H-transfer step from adsorbed CH3CH2CH3 to the Rh(111) surface, CH3CH2CH3* → CH3CH2CH2* + H* / r2SCAN+rVV10//rev-vdW-DF2 (remark: not checked against measurements; the slab's lower magnetic state isn't used) / reaction energy relative to isolated adsorbed species, without coadsorbate interactions: -0.07 eV
amorphous oxide with a metal composition of In:Ga:Zn = 2:1:1, Zn atom (bonded to 4 O at 1.88 to 2.02 Å), defect-free, quenched sample 5 / DFT (r2SCAN) (remark: such values missed their lab check; a learned potential made the glass) / zinc-67 quadrupolar coupling C_Q: 15.8 MHz / EFG asymmetry parameter η: 0.61
the first transition state in the aqueous cleavage of the Si-H bond of SiH3-H by F⁻, 3 further explicit waters, etchant at 1 mol/L, associative path; at this point: Si-F forms / ωB97M-V/SMD//B3LYP-D4 / Si-H Wiberg bond order (bond to the leaving group): 0.95 / intrinsic atomic orbital partial charge on the central silicon atom: 0.62 e / leaving H atom charge (IAO): -0.17 e / Wiberg bond index of the forming Si–F bond: 0.12
tungsten (W) (Im-3m), interstitial Cl (Cl_i) diffusion, under 1 bar of Cl2, as if the solution stayed dilute and no compound formed / RPBE + harmonic transition-state theory on rescaled r2SCAN geometries and vibrations (remark: not checked against measurements) / log10 permeability in atoms/(m·s) at 100 °C: -98.1 / log10 permeability in atoms/(m·s) at 400 °C: -46.7 / log10 permeability in atoms/(m·s) at 800 °C: -22.8
gas-phase ion-pair formation e⁻ + TeH(SiMe3) → TeH⁻ + SiMe3⁺ + e⁻ / PBE0-D3(BJ)//ωB97X-D3(BJ) (remark: not checked against measurements) / thermodynamic threshold energy at 0 K: 7.14 eV
gas-phase dissociative ionization e⁻ + Ge(allyl)Cl3 → Ge(allyl)Cl2⁺ + Cl + 2 e⁻ / ωB97M-V//ωB97X-D3(BJ) (remark: not checked against measurements) / thermodynamic threshold energy at 0 K: 11.47 eV
rocksalt-structured GaN with 12.5% of its cation sites taken by Mg and 12.5% by Hf, stress-free, one quasi-random Ga36Mg6Hf6N48 cell / r2SCAN+rVV10 (remark: this method missed its lab check) / energy relative to the wurtzite phase: 494.5 meV per formula unit
dication [TiF2(H2O)4]²⁺ in water, octahedral, singlet / ωB97M-V/SMD//B3LYP-D4 with no outer waters / HOMO energy level (E_HOMO): -13.414 eV / ε_LUMO (orbital may be diffuse): -1.724 eV / gas-to-solution transfer energy (continuum solvent model): -1033.2 kJ/mol / dipole moment relative to the centre of mass: 14.34 D
adsorbed CHCCHCC on Ru(0001) / r2SCAN+rVV10//rev-vdW-DF2 (remark: the same calculation in rev-vdW-DF2 missed its lab check) / formation energy relative to CH4(g) and H2(g): 5.71 eV
Y_Zr–V_O complex at the 180° (100) domain wall in orthorhombic Pca2_1 ZrO2, with the tetragonal pattern kept and the polar layers in register, charge +1, defect at (0, 0, 0) and (0.25, -0.25, 0.25) of the non-polar parent's cell, 3-fold O site, one defect per 51 Å² of wall, wall moving with oxygen staying in its cation tetrahedron / PBEsol on r2SCAN+rVV10 geometries (remark: not checked against measurements; the defect changes its form as the wall passes; a layer can be half reversed, so the wall's places are only nominal; the wall slides freely from some places; the fixed cell favours places midway through a step; depends on the cell's width; uncorrected for its images' field, which can attract the wall) / overall DW propagation barrier across the defect site (easier direction): 0.625 eV / overall migration barrier of the domain wall past the defect in the harder direction: 0.717 eV
H-covered Ge(111) with one adatom bound to each topmost Ge, etch step (*Ge)3GeH + HCl(g) → (*Ge)2GeHCl + *GeH (HCl breaking the Ge-Ge back bond), 1.25 nm² cell / transition-state theory on HSE06-D3(BJ)//r2SCAN+rVV10 with a ωB97M-V cluster correction (remark: r2SCAN+rVV10 missed its lab check on barriers) / log10 of the rate of passage through the TS in s⁻¹ per free site from the gas-phase reactant at 1 Torr and 25 °C: -27.8 / log10 of the rate of passage through the TS in s⁻¹ per free site from the gas-phase reactant at 1 Torr and 250 °C: -14.5 / log10 of the rate of passage through the TS in s⁻¹ per free site from the gas-phase reactant at 1 Torr and 600 °C: -7.3 / log10 of the forward rate constant (s⁻¹) at 25 °C, starting from the adsorbed reactant: -21.0
amorphous HfO2 with 6.7 OH per nm², reaction O-H* + HfI4 → O-HfI3* + HI at a full inhibitor layer of ethanol (bound by EtOH + OH* → C2H5O* + H2O; 5.9 per nm²), 1.19 nm² cell, gas at 10 Pa / transition-state theory on r2SCAN+rVV10 (remark: not checked against measurements; a lower path may exist; an unconfirmed saddle; one patch of a glass that a learned potential made; with estimated vibrations) / log10(A / s⁻¹) for the reaction from the adsorbed state at 250 °C: 12.0 / common logarithm of the forward reaction rate coefficient (per second, from the adsorbed state) at 250 °C: 5.7
stack of SiO2 on Si0.75Ge0.25(001) strained to Si, interface 1 / TASK (remark: one small model of the interface; the alloy is an ordered stand-in; the same calculation in HSE06 missed its lab check) / VBO (VBM of Si0.75Ge0.25 minus VBM of amorphous SiO2): 3.57 eV / ΔEC = EC(a-SiO2) − EC(Si0.75Ge0.25): 4.09 eV
gas-phase reaction RhCl(PF3)2 + N2H4 → Rh(NH2NH)(PF3)2 + HCl / ωB97X-D3(BJ) / r(Rh–N) for the bond formed in the first product: 2.01 Å / Rh-N Mayer BO (bond formed, product 1): 1.30 / q_Rh (Hirshfeld, product 1): 0.05 e / H-Cl bond length in the second product (bond formed by the reaction): 1.28 Å / Mayer bond order between the newly bonded H and Cl atoms in the second product: 0.99
gas-phase reaction Cu(acac)2 → Cu(acac)(CH3) + CH3C(O)CHCO, acac: acetylacetonate / PBE0-D3(BJ) (remark: a bond opens before this saddle, over an unknown barrier) / absolute value of the TS imaginary frequency: 75 cm-1 / C···C distance in the TS, breaking bond: 2.673 Å / length of the breaking Cu-O bond in the transition state: 2.00 Å / transition-state Cu–C distance for the bond being formed: 1.971 Å
atomic F on hydroxylated m-ZrO2(-111) (4.5 bridging OH/nm²), coverage 0.75 per nm² / r2SCAN+rVV10 (remark: a bond of the surface opens) / q_ads (Bader, net): -0.75 e / vacuum level shift ΔE_vac due to adsorption: 0.29 eV / adsorbate spin magnetic moment from Hirshfeld partitioning (absolute value): 0.00 μ_B
melt-quenched amorphous InGaZnO4 (quench rate 3 K/ps), Zn atom (neighbours O at 1.87, 1.96 and 1.98 Å; nearest metal Ga at 2.78 Å; 1.92 Å from the defect) at an O vacancy (charge +1; the missing O was bonded to 2 In and 1 Zn; nearest metals Zn at 1.9 Å, In at 2.0 Å, In at 2.0 Å, Ga at 3.3 Å and Zn at 3.6 Å) / HSE06 on r2SCAN geometries (remark: not checked against measurements; a learned potential made the glass; the isotropic part lacks core polarization; this form is never the stable one in HSE06) / isotropic ⁶⁷Zn hyperfine coupling constant: 70.2 MHz / principal ⁶⁷Zn hyperfine coupling constant of smallest magnitude: 64.0 MHz / principal ⁶⁷Zn hyperfine coupling constant of intermediate magnitude: 67.3 MHz / largest-magnitude principal value of the ⁶⁷Zn hyperfine tensor: 79.4 MHz
amorphous oxide with a metal composition of In:Ga:Zn = 3:2:1, O atom (of those within 4 Å) whose 1s level changes most at an O vacancy (charge 0) / HSE06 ΔSCF on r2SCAN geometries (remark: not checked against measurements; a learned potential made the glass; some sites may ionize in a larger cell; some sites aren't minima in HSE06) / O 1s BE shift vs. the defect-free film's O mean (average of 8 sites): -0.20 eV / lowest of 8 site-resolved oxygen 1s binding-energy shifts, with the oxygen mean in the defect-free film taken as zero: -1.30 eV / Eb(O 1s, highest of 8 sites) − Eb(O 1s, defect-free film mean): 0.83 eV / 1σ spread of the O 1s core-level binding-energy shift over 8 sites: 0.64 eV
aluminum (Al) (Fm-3m), slip by 1/2[1-10] on the (110) plane / DFT (r2SCAN) (remark: not checked against measurements) / unstable SFE with out-of-plane relaxation only: 640 mJ/m² / position of the unstable stacking fault as a fraction of the slip vector (normal relaxation only): 0.5 / τ_max (relaxed only along the normal): 7.46 GPa
single Ga-for-Mo substitution 4.6 Å deep in the Si-terminated (10-11) slab of hexagonal MoSi2 / RPBE on rescaled rev-vdW-DF2 geometries (remark: the same calculation in rev-vdW-DF2 missed its lab check on pure metals) / ΔE_sub (Ga from GaH3(g) − 3/2 H2(g), Mo to Mo(s)): 2.68 eV
tetragonal (P42/nmc) phase of ZrO2 doped with Mn on 3.12% of cation sites, with 1.56% of the O sites vacant for charge compensation, stress-free, one quasi-random Zr31MnO63 cell / DFT (LDA) (remark: not checked against measurements) / tr(ε∞)/3: 5.62
pseudomorphic Mo on clean cubic TaN(100) / rev-vdW-DF2 (remark: the same calculation in r2SCAN+rVV10 missed its lab check on wetting; depends on the slab's thickness, as the crystal is unstable; includes a change of the substrate itself; a soft, vacancy-free slab, unlike the real crystal; the slab's layers can slide, which moves energies by 0.2 eV) / energy change per atom on transferring metal from its unstrained bulk to monolayer 2: -0.46 eV
adsorbed CC(C)NH2 on Co(0001) / rev-vdW-DF2 / total net Bader charge summed over the adsorbate atoms: -0.90 e / work function shift on adsorption at 1 adsorbate per 0.85 nm²: -0.80 eV / maximum harmonic vibrational wavenumber of the adsorbate: 3556 cm-1
bare Mo(110), reaction [C6H17N2Si]* + Mo(MeCp)(CO)2(NO) → [C6H17N2Si]Mo(MeCp)(CO)(NO)* + CO (Mo(MeCp)(CO)2(NO) = dicarbonyl(methylcyclopentadienyl)(nitrosyl)molybdenum) at a full inhibitor layer of bis(dimethylamino)dimethylsilane (bound by SiMe2(NMe2)2 → SiC6H17N2* + ½ H2; 2.0 per nm²), 1.54 nm² cell / r2SCAN+rVV10 (remark: not checked against measurements) / reaction energy from the separated reactants to the adsorbed products: 1.06 eV
amorphous GeS2 network, reaction S-S + HF → S-F + H-S of one molecule with one S-S bond, at one 2.06 Å bond picked for a low transition state, with the attacked S bonded to 2 S, and the leaving S to 1 S and 1 Ge at an angle of 96° to the bond, in the product / r2SCAN+rVV10 (remark: a learned potential made the glass) / net atomic charge on the attacked S (Bader): 0.59 e / AIM charge on the departing sulfur atom: -0.32 e / Bader effective charge of the F atom originating from the molecule: -0.66 e / Bader charge of the transferred hydrogen: 0.02 e
otherwise H-passivated Ge(001)-2×1 surface, reaction Si2H6(g) → SiH3* + SiH3* (dissociative adsorption; SiH3 goes to the Ge atom and SiH3 to the Sn atom) at the two atoms of one dimer (bare Ge and bare Sn), 2.56 nm² cell / transition-state theory on HSE06-D3(BJ)//r2SCAN+rVV10 with a ωB97M-V cluster correction (remark: r2SCAN+rVV10 missed its lab check on barriers) / log rate (base 10, s⁻¹ per free site) with the gas at 1 Torr as the initial state, at 300 °C: 2.5 / log rate (base 10, s⁻¹ per free site) with the gas at 1 Torr as the initial state, at 400 °C: 2.3 / log rate (base 10, s⁻¹ per free site) with the gas at 1 Torr as the initial state, at 500 °C: 2.3 / base-10 logarithm of the rate constant (s⁻¹) at 300 °C, with the adsorbed state as the initial state: 8.5 / base-10 logarithm of the rate constant (s⁻¹) at 400 °C, with the adsorbed state as the initial state: 9.0 / base-10 logarithm of the rate constant (s⁻¹) at 500 °C, with the adsorbed state as the initial state: 9.3
the reaction SiHCH2CHCH2* → CH2CHCH2* + SiH* on Ni-terminated δ-Ni2Si(100) (axes b < a < c) / harmonic transition-state theory on r2SCAN+rVV10//rev-vdW-DF2 (remark: the same calculation in rev-vdW-DF2 missed its lab check on barriers) / log10 of the forward rate constant in s⁻¹ at 200 °C: 6.3 / log10 of the forward rate constant in s⁻¹ at 300 °C: 7.5 / log10 of the forward rate constant in s⁻¹ at 400 °C: 8.3 / log₁₀(k_−1/s⁻¹), reverse step, per site with θ = 1 for each reacting adsorbate, T = 300 °C: 6.6
the gas-phase silylation Cu(dmap)2 + SiH4 → Cu(SiH3)(dmap) + Hdmap, Hdmap: 1-dimethylamino-2-propanol, dmap: 1-dimethylamino-2-propoxide / r2SCAN-D4//ωB97X-D3(BJ) (remark: not checked against measurements; the saddle lies below the separated products) / activation enthalpy at 298 K relative to the separated reactants on the doublet surface: 82.1 kJ/mol
gas-phase dissociative electron attachment e⁻ + BCl(OiPr) → B(OiPr) + Cl⁻ / PBE0-D3(BJ)//ωB97X-D3(BJ) (remark: not checked against measurements) / thermodynamic threshold energy at 0 K: -0.10 eV
dissociation of adsorbed COH into adsorbed OH and C on Si/Ti-terminated C54 TiSi2(131) (a < b < c setting) / rev-vdW-DF2 (remark: this method missed its lab check; the surface itself rearranges) / activation energy (Ea) relative to the adsorbed reactant state: 0.32 eV
wurtzite GaN with 16.7% Zn and 16.7% Ti on the cation sublattice, (0001) film at +2% biaxial strain, one quasi-random Ga32Zn8Ti8N48 cell / r2SCAN+rVV10 / density: 5.561 g/cm³ / effective polar phonon frequency (⊥ c): 505 cm-1 / ω_eff,∥ of the polar phonons (∥ c): 469 cm-1
α-cristobalite SiO2 cut along the (101) plane and hydroxylated to 4.9 Q³ Si–OH groups per nm², etch step (*O)Si(CH3)3 + H2O(g) → *OH + Si(CH3)3(OH)(g) (H2O breaking the last Si-O back bond), 1.63 nm² cell / HSE06-D3(BJ)//r2SCAN+rVV10 with a CCSD(T) cluster correction (remark: r2SCAN+rVV10 missed its lab check on barriers) / Ea (from the adsorbed state): 1.83 eV / transition-state energy relative to the separated reactants: 1.22 eV / reverse activation energy relative to the adsorbed products: 1.61 eV